Calculated properties

1. intermetallic WAg [Pm$\bar{3}$m, cubic], under 2 GPa: rev-vdW-DF2 density of states within about 0.2 eV of the Fermi energy 1.246 states/eV per atom, average band velocity magnitude at E$_{F}$ 3.841 10⁵ m/s
2. NdSn2Pb [P4/mmm]: LAK calculated bandgap 0.0 eV
3. BaPbTi$_{2}$O$_{6}$ (barium lead titanium oxide) [Amm2, orthorhombic]: PBE mass per unit volume 6.707 g/cm³, mean nearest-neighbour distance 2.025 Å, unit-cell parameter a 7.893 Å, b-axis lattice constant 5.745 Å, lattice constant c 5.856 Å, avg. NN distance at the Ti site (6 neighbors) 2.037 Å
4. SiC$_{7}$ [P$\bar{6}$m2, hexagonal]: GFN1-xTB (tight binding) cell volume per atom 10 Å³ per atom
5. AlGa$_{2}$PAs$_{2}$ [Imm2, orthorhombic]: PBEsol transverse acoustic velocity v$_{T}$ in polycrystalline form 3.189 km s⁻¹, Debye temperature (elastic) 374.6 K
6. anatase TiO2 [I41/amd], +1.5% biaxial strain in the (001) plane, other dimensions held: GFN1-xTB (tight binding) calculated min. direct gap 1.760 eV; vs lab value: unstrained TiO2 (anatase, I41/amd): smallest direct gap 3.5 eV
7. Ta2W2C3N [Fmm2]: PBEsol density of states within about 0.2 eV of the Fermi energy 0.385 states/eV per atom
8. Ruddlesden-Popper Ba$_{2}$PbO$_{4}$: HSE06@PBE calculated min. direct gap 3.112 eV
9. W2S3Se [Pmn21]: r2SCAN+D3(BJ) relative energy vs. Pmm2 ordering -2.159 meV per atom
10. R-phase BiFeO$_{3}$: PBE unit-cell parameter a 5.629 Å, lattice constant c 14.03 Å, mass per unit volume 8.096 g/cm³, mean nearest-neighbour distance 2.033 Å, minimum distance from Fe to its nearest neighbors 1.967 Å, longest Fe bond length in the first coordination shell 2.162 Å; vs lab value: a = 5.58, c = 13.874 Å (rhombohedral R3c, powder, XRD Rietveld), density 8.33 g/cm³ (rhombohedral R3c, powder, X-ray density, XRD Rietveld)
11. intermetallic TiNb$_{3}$Ru$_{8}$Al$_{4}$ [R$\bar{3}$m, rhombohedral]: PBEsol unit-cell parameter a 4.314 Å, lattice constant c 42.23 Å, mass per unit volume 9.096 g/cm³, mean nearest-neighbour distance 2.620 Å, minimum distance from Ru to its nearest neighbors 2.589 Å, longest Ru bond length in the first coordination shell 2.683 Å
12. In$_{2}$SiGeO$_{7}$ [Cm, monoclinic]: PBEsol unit-cell parameter a 6.600 Å, b-axis lattice constant 8.770 Å, lattice constant c 4.848 Å, mass per unit volume 5.352 g/cm³, mean nearest-neighbour distance 1.764 Å, β (conventional cell) 102.0 °
13. MgZnO2 [Pm], -2.25% biaxial strain in the (001) plane: MACE-MPA-0+D3(BJ) (machine-learned potential) total energy per atom referenced to zero strain 6.494 meV per atom, mean biaxial stress (tension positive) -3.789 GPa
14. PbMgSSe [Pmm2, orthorhombic]: PBEsol ΔE$_{f}$ -0.8 eV per atom
15. Hf$_{4}$ZrS$_{2}$Se$_{8}$ [P3m1, trigonal]: r2SCAN+D3(BJ) hole effective mass (harmonic mean over directions) 0.295 m_0
16. K2RbBiI6 [Fm-3m]: SevenNet-0 (machine-learned potential) cell volume per atom 55 Å³ per atom
17. WMoSeTe3 [Pm], +2% biaxial strain in the (001) plane: PBE+D3(BJ) cell volume per atom 24 Å³ per atom
18. Fe5Co2PtNi2 [P4/mmm], at 6 GPa: PBE cell volume per atom 12 Å³ per atom
19. BiSb3Se2Te4 [Cm], +2.25% uniaxial strain along [010]: PBE+D3(BJ) cell volume per atom 30 Å³ per atom
20. BaTi$_{2}$HfO$_{6}$ (barium titanium hafnium oxide) [P4/mmm, tetragonal]: PBEsol cell volume per atom 12 Å³ per atom
21. Sn$_{3}$HfO$_{8}$ (tin hafnium oxide) [R$\bar{3}$, rhombohedral]: MACE-MPA-0 (machine-learned potential) (remark: without LO-TO splitting) maximum zone-center phonon frequency (no LO-TO splitting) 653 cm⁻¹
22. AgTa2S4, sheet: PBE+SOC density of states within about 0.2 eV of the Fermi energy 0.343 states/eV per atom
23. HfNb$_{4}$N$_{5}$ (hafnium niobium nitride) [I4/mmm, tetragonal]: PBEsol density of states within about 0.2 eV of the Fermi energy 0.376 states/eV per atom
24. intermetallic NiCuAl [I4mm, tetragonal], (100)-plane biaxial strain: +2%: PBEsol (remark: doubtful) out-of-plane strain normal to (100) -3.300 %